Task: estimate the DFT-r2SCAN result for an O atom (bonded to 1 In, 1 Ga and 2 Zn; to 1 In, 1 Ga and 1 Zn without the defect; 3.11 Å from the defect) at an O vacancy holding two H (charge 0; as two H on metals; the missing O was bonded to 1 In, 1 Ga and 1 Zn; nearest metals Zn at 2.1 Å, In at 2.1 Å, Zn at 2.7 Å, Ga at 3.0 Å and Ga at 3.1 Å) in InGaZnO4 quenched into the amorphous state at 3 K ps⁻¹ (remark: such values missed their lab check; a learned potential made the glass).
Answer: nuclear quadrupole coupling constant C_Q of ¹⁷O 4.10 MHz and quadrupolar asymmetry 0.47